Computed values

- amorphous multicomponent oxide with In, Ga and Zn cations in a mole ratio of 1:4:1, Ga atom (bonded to 4 O at 1.82 to 1.89 Å) (the lower in coupling of 2 such), sample 3, generated by quenching, no defect introduced: HSE06 on r2SCAN geometries (remark: such values missed their lab check; a learned potential made the glass) quadrupole coupling C_Q of ⁷¹Ga -18.3 MHz